Simulation summary

At the r2SCAN+rVV10 and r2SCAN level, CdSc2Se4 (space group Fd-3m) shows an electron Fröhlich parameter αe of 0.676, a polaron binding energy E_pol (electron) of 22 meV, a polaronic electron mass of 0.26 m0, an αh of 1.14, a h⁺ polaron binding energy of 37 meV and a polaronic hole mass of 0.92 m0. According to r2SCAN, Li5AlS4 (space group P21/m) has an electron Fröhlich parameter αe of 2.18, a polaron binding energy E_pol (electron) of 102 meV, a polaronic electron mass of 0.80 m0, an αh of 3.62, a h⁺ polaron binding energy of 171 meV and a mean longitudinal optical phonon energy of 45 meV.